DFT results

AlB2-type CrB2 [P6/mmm] / r²SCAN / ΔHf: -0.4 eV atom⁻¹; vs lab value: formation enthalpy = -31 kcal/mol (C32, hexagonal)
In2Si2O7 [C2/m] / PBE0 / electronic contribution to the dielectric constant: 3.10 / minimum optical phonon frequency at q = 0: 110 1/cm / highest optical phonon frequency for q → 0 including the nonanalytic term: 1220 1/cm